1. BaLaAgS3 (barium lanthanum silver sulfide) (Cmcm, #63), substitutional chlorine impurity at the sulfur site (5-fold site), 1 out of 18: hybrid DFT (HSE06) (remark: doubtful: it includes the strain energy of another functional's geometry) ΔE_sub 0.62 eV
2. CMoN4Nb4 (P3m1, #156), substitutional hafnium impurity at the niobium site (site 2 of 4), 1 out of 16: TM N(E) within ~0.4 eV of E_F 0.227 states/eV per atom
3. In4GaAlSb6 (indium gallium aluminum antimonide) (C2, #5): MACE-MPA-0 (machine-learned potential) incompressibility 48 GPa
4. CaZnAs (calcium zinc arsenide) (C2/m, #12), (010) slab, film thickness 8.4 Å: r2SCAN+rVV10 E_vac − E_CBM 2.74 eV
5. Al3As6Ga5P2 (Pm, #6), substitutional cadmium impurity at the gallium site (site 5 of 5), 1 out of 10: hybrid DFT (HSE06) theoretical largest energy gap near the Fermi level 1.625 eV, theoretical HOMO-LUMO energy gap ΔE_HL 0.000 eV
6. Mg2Au4Sn (C2/m), neutral Mg-on-Sn antisite, 42-atom cell: SOGGA N(E) within ~0.4 eV of E_F 0.308 states/eV per atom
7. ScIBr (P21/m), sheet, 3 layers: HSE06+D3(BJ) theoretical E_gap 0.00 eV
8. CaAg3In (I4mm), (100) surface, 8.2 Å film: HISS+SOC (remark: doubtful) N(E) within ~0.2 eV of E_F 0.417 states/eV per atom
9. intermetallic AuAl (Cmcm, #63), substitutional cadmium impurity at the aluminum site, 1 out of 12: r2SCAN+SOC ΔE_sub 0.56 eV
10. intermetallic MnFePtNi5 (Pmmm, #47), substitutional vanadium impurity at the manganese site, 1 out of 4: DFT (r2SCAN) a 3.590 Å, b-axis length 5.103 Å, c lattice constant 5.120 Å, mean distance between the dopant and its 12 nearest neighbours 2.538 Å, change in average atomic volume -0.113 %
11. Al (I4/mmm, #139), iridium on a lattice site, Ir doping level: 6.25%: HSE12 N(E) within ~0.4 eV of E_F 0.321 states/eV per atom
12. intermetallic CrAl12, slab model of the (001) surface, approx. thickness 8 Å, Zn instead of the outermost Al: DFT (r2SCAN) N(E) within ~0.2 eV of E_F 0.318 states/eV per atom, largest atomic spin magnetic moment 2.913 μ_B
13. intermetallic BaMg2AgIn (Fmm2, #42): DFT-LDA N(E) within ~0.4 eV of E_F 0.704 states/eV per atom
14. La5Pt2Sn (Fmmm), Sr substituting for La (3-fold site), 1 in 20: r2SCAN+rVV10 ΔE_sub 0.36 eV
15. Zr2TaNbN4 (zirconium tantalum niobium nitride) (P3m1, #156), neutral vacancy on the niobium sublattice, pure-element reservoirs, 32-atom supercell: DFT (r2SCAN) formation enthalpy 2.76 eV
16. Cd5MgSeTe5 (Pm, #6), substitutional sulfur impurity at the tellurium site (site 1 of 5), 1 out of 10: DFT (r2SCAN) a 7.843 Å, b-axis length 4.541 Å, c lattice constant 11.09 Å, mean distance between the dopant and its 4 nearest neighbours 2.597 Å, change in average atomic volume -2.704 %
17. cubic ClNaO3, substitutional strontium impurity at the sodium site, 1 out of 8: DFT (PBEsol) net μ_spin per cell 1 μ_B, largest atomic spin magnetic moment 0.071 μ_B
18. Mn3Fe5Co (Imm2): PET-OMat-S (machine-learned potential) Debye temperature from elastic wave velocities 461.8 K
19. intermetallic RhCo3Ni2Al6 (Fmmm, #69): DFT (PBEsol) N(E) within ~0.4 eV of E_F 0.541 states/eV per atom, spin polarization ratio near the Fermi energy -0.34 %, largest atomic spin magnetic moment 0.267 μ_B
20. BaSnS3 (barium tin sulfide) (Pnma, #62), (001) slab, film thickness 21.8 Å: DFT (PBEsol) E_vac − E_CBM 4.02 eV
21. ordered MgSe0.5Te0.5 (R-3m, #166): DFT-LDA electron band mass 0.24 m₀
22. Nb5S2 (I4/mmm), (110) surface, 4.7 Å film: DFT (r2SCAN) N(E) within ~0.2 eV of E_F 0.986 states/eV per atom
23. Cd3S3SeZn (Amm2, #38): DFT (PBEsol) theoretical largest energy gap near the Fermi level 0.743 eV, theoretical HOMO-LUMO energy gap ΔE_HL 0.743 eV
24. Sb2Se2Te (R-3m, #166), substitutional bromine impurity at the tellurium site, 1 out of 7: r2SCAN+D3(BJ) a 4.140 Å, c lattice constant 29.44 Å, mean distance between the dopant and its 6 nearest neighbours 3.241 Å, change in average atomic volume 1.094 %